We ran HSE06@PBE on orthorhombic Al₂GaPAs₂ (010) [Imm2] (slab thickness = 18.0 Å) and found that its ionization potential (IP) is 5.67 eV.